DFT results

Calculations on Al3Te2Se (space group C2/m) with DFT-PBEsol yield an electronic density of states near the Fermi level (within about 0.4 eV) of 0.399 states/eV per atom and a Γ-point frequency of the computational cell's topmost phonon branch of 292.0 cm⁻¹.

With HISS, we obtain for CsRbPdCuCl6 (space group I-4m2) an electronic density of states near the Fermi level (within about 0.4 eV) of 0.199 states/eV per atom.

Calculations on HfV2Mn (space group Immm) with r²SCAN-L yield an electronic density of states near the Fermi level (within about 0.4 eV) of 1.044 states/eV per atom.

With DFT-PBEsol, we obtain for Ti8CuRuRh2 (space group I4/mmm) an electronic density of states near the Fermi level (within about 0.4 eV) of 0.720 states/eV per atom, a VRH shear modulus G of 81.33 GPa, a Young's modulus (Voigt–Reuss–Hill average) of 210.1 GPa, an elastic stiffness coefficient c11 of 272.9 GPa, an elastic stiffness coefficient c12 of 112.0 GPa and an elastic stiffness coefficient c13 of 128.6 GPa.

Calculations on Mg2Sn4BiAs3 (space group Cm) with DFT (LDA) yield an electronic density of states near the Fermi level (within about 0.4 eV) of 0.320 states/eV per atom.

With DFT-PBEsol, we obtain for LiRh2Si (space group Immm) an electronic density of states near the Fermi level (within about 0.4 eV) of 0.257 states/eV per atom and a Γ-point frequency of the computational cell's topmost phonon branch of 504.0 cm⁻¹.

Calculations on Ta4Zr (space group P-1) with LAK yield an electronic density of states near the Fermi level (within about 0.4 eV) of 1.253 states/eV per atom.

With HISS, we obtain for Ir4Mg3In5 (space group P-43m) an electronic density of states near the Fermi level (within about 0.4 eV) of 0.328 states/eV per atom.